DFT results

CoNi2K2F9 (P3m1) by r²SCAN+U → crystal density 3.81 g/cm³, signed distance to the hull of all other phases (positive above) 29 meV/atom
paramontroseite VO2 by r²SCAN+U → crystal density 4.27 g/cm³, signed distance to the hull of all other phases (positive above) 52 meV/atom [experimental value: density = 4 g/cm³ (paramontroseite, orthorhombic)]